First-principles data

| crystal | symmetry | theory | remark | net spin moment [μB per atom] |
|---|---|---|---|---|
| Y3Ge4 | No. 63 | DFT-r2SCAN | - | 0.00 |
| Ta4PtZn2 | No. 180 | DFT-r2SCAN | - | 0.00 |
| BaNbSiN | No. 129 | DFT-r2SCAN | - | 0.00 |
| Cs6ZnAs2Te | No. 166 | r2SCAN+rVV10 | - | 0.00 |
| UPt6Ga | No. 65 | DFT-r2SCAN | the magnetic order is undecided | 0.18 |
| KLaO2 | No. 166 | DFT-r2SCAN | - | 0.00 |
| LiLa2BiO6 | No. 14 | DFT-HSE06 | - | 0.00 |
| ScVO3 | Pnma | DFT-HSE06 | - | 0.00 |
| CaNi3ZnC | P6/mmm | DFT-r2SCAN | - | 0.00 |
| Ca7Mn16SiAs16 | No. 8 | DFT-r2SCAN | - | 0.00 |
| Bi2CoO3(SO4) | No. 57 | r2SCAN+U+rVV10 | - | 0.00 |
| NaHf5Ge5Sb5 | No. 129 | r2SCAN+rVV10 | - | 0.00 |
| Mg2Ga4O2S5Cl2 | No. 164 | DFT-r2SCAN | - | 0.00 |
| SrV2O(PO4)2 | Pnma | r2SCAN+U | the magnetic order is undecided | 0.29 |
| YZrPt2 | No. 38 | DFT-r2SCAN | - | 0.00 |
| Na2Lu4Si7CP2N16 | Cm | DFT-r2SCAN | - | 0.00 |